| Compound | Symmetry | Method | Remark | Formation energy [eV/atom] | lab value |
|---|---|---|---|---|---|
| spinel Ga2CdO4 | Fd-3m, #227 | MACE-MPA-0+D3(BJ) (machine-learned potential) | - | -1.86 | formation enthalpy -1355 kJ/mol (298 K) |
| Cd2AsCl | P3m1, #156 | PBE | - | -0.41 | - |
| ZnNi4Zr | F-43m, #216 | PBEsol | - | -0.44 | - |
| Pb5STe4 | I4/mmm, #139 | AM05 | - | -0.42 | - |
| AlWN2 | P3m1, #156 | PBEsol | - | -0.72 | - |
| GaAuCl4 | C2/m, #12 | PBE+D3(BJ) | - | -0.69 | - |
| TaVN2 | P-6m2 | PBE | - | -1.32 | - |
| In4B4As3P5 | Pmm2, #25 | PBEsol | - | 0.12 | - |
| Si8C7Ge | Pm, #6 | r2SCAN | doubtful: it includes the strain energy of another functional's geometry | -0.07 | - |
| Zn2Cd3Pt3 | Pmm2, #25 | PET-OMAD-S (machine-learned potential) | - | -0.23 | - |
| Fe2GdGe2 | I4/mmm, #139 | PBE | - | -0.45 | - |
| Be3Cd5Te8 | Cm, #8 | PET-OMAD-S (machine-learned potential) | - | -0.32 | - |
| HgZn5S4Se2 | Cm | PBE | - | -0.66 | - |
| CdPb2Se2Te | Imm2 | MACE-MPA-0 (machine-learned potential) | - | -0.47 | - |
| In2ZnGd2Li | P-6m2, #187 | PBE | - | -0.39 | - |
| Pb2BiNbO6 | Amm2 | r²SCAN+rVV10 | - | -1.82 | - |
| AlGaB2As4 | Pmm2, #25 | LDA | - | 0.43 | - |
| LuSc2LaO6 | R32, #155 | MACE-MPA-0 (machine-learned potential) | - | -3.62 | - |
| NbLaO4 | P-4m2, #115 | SCAN | doubtful: it includes the strain energy of another functional's geometry | -3.16 | - |
| ZrTiSi2 | P2/m | LAK | - | -0.44 | - |
| Al2NP | P-4m2, #115 | PBEsol | - | -0.82 | - |
| Sc3Y2N5 | C2/m, #12 | PBEsol | - | -1.95 | - |
| VNbS3Te | P3m1, #156 | r2SCAN | doubtful: it includes the strain energy of another functional's geometry | -0.97 | - |
| Cr4KCsAs4 | C2/m, #12 | PBE | - | -0.19 | - |